First-principles data

r2SCAN meta-GGA run on substitutional N at the O site in low-density amorphous InGaZnO4 (ρ = 4.75 g/cm³), at an O site with original bond lengths of 1.95, 2.00 and 2.05 Å (Zn–O) and 2.06 Å (In–O) (remark: a learned potential made the glass; not checked against measurements, and a related check on crystals missed; a single hole may be bound too weakly; one site in one model) finished: donor ionization energy (0/+) = 0.68 eV, (-/0) CTL below the CBM = 0.41 eV, (0/+) CTL above the VBM = 0.82 eV, acceptor ionization energy (-/0) = 1.09 eV